Computed values

V2Fe3Si [P63/mmc], (10-10) surface, 8.0 Å film; r2SCAN+rVV10 (remark: doubtful: it includes the strain energy of another functional's geometry); surface formation energy: 2.9 J/m2
LiSbO3(11-20) slab [R-3c], 7.8 Å thick layer; r2SCAN; surface formation energy: 1.7 J/m2